Simulation summary

r²SCAN predicts that InPO3 [R3m] has an orientationally averaged effective hole mass (harmonic average) of 1.012 mₑ.
PBE+D3 gives Al₂GaInP₄ [No. 160] (+1.5% biaxial strain in the (10-10) plane, other dimensions held) a calculated energy gap of 1.10 eV.